Calculated properties

## pyrite-type silicon diphosphide(001) surface, 5.7 Å film
PET-MAD-S 1.6 (machine-learned potential) results
γ_surf: 0.5 J/m²

## rock-salt scandium monosulfide(001) surface [Fm-3m], 10.3 Å film
DFT (PBEsol) results
γ_surf: 0.7 J/m²

## lithium tantalate(010) surface [Cmcm], 15.0 Å film
MACE-MPA-0 (machine-learned potential) results
γ_surf: 2.7 J/m²

## Mo1 N1 Ti1(110) surface [I41md], 4.4 Å film
PET-MAD-S 1.6 (machine-learned potential) results
γ_surf: 3.1 J/m²

## yttrium orthoaluminate(11-20) surface [R-3c], 10.5 Å film
DFT (PBE) results
remark: doubtful: it includes the strain energy of another functional's geometry
γ_surf: 1.2 J/m²

## Ir1 Si2 Ti1(010) surface [P21/m], 6.0 Å film
PET-OMat-S (machine-learned potential) results
γ_surf: 1.4 J/m²

## N1 Zr2(001) surface [P42/mnm], 6.6 Å film
MACE-MPA-0 (machine-learned potential) results
γ_surf: 2.1 J/m²

## Ge1 S1 Sn2 Te2(11-20) surface [P3m1], 4.2 Å film
r2SCAN meta-GGA results
remark: doubtful: it includes the strain energy of another functional's geometry
γ_surf: 0.1 J/m²

## Ge1 N2 O1 Si1(001) surface [P21], 9.7 Å film
RPBE results
remark: doubtful: it includes the strain energy of another functional's geometry
γ_surf: 1.4 J/m²

## HP3-silicon disulfide(110) surface, 10.0 Å film
PET-OMAD-S (machine-learned potential) results
γ_surf: 0.7 J/m²

## Nb1 Si4 Ti1(110) surface [F222], 4.1 Å film
DFT (PBE) results
remark: doubtful: it includes the strain energy of another functional's geometry
γ_surf: 1.9 J/m²

## Ba2LaNbO6 [C2/m], (010) surface, 9.2 Å film
DFT (PBEsol) results
remark: doubtful: it includes the strain energy of another functional's geometry
γ_surf: 1.2 J/m²